Calculated properties

Task: estimate the r2SCAN+rVV10 result for the added Al atom (originally bonded to 5 F) carrying 2 dmae (the surface has 2 F fewer; dmae = 2-dimethylaminoethoxide) on α-AlF3(01-12) with one added AlF3 unit (1.92 nm² cell).
Answer: Bader charge of the Al atom 2.62 e, total net charge on the ligands (Bader) -1.55 e, Δz of the Al atom (positive outward) -0.14 angstrom, d_min(Al–surface) 1.87 angstrom and number of surface bonds retained by the Al atom 3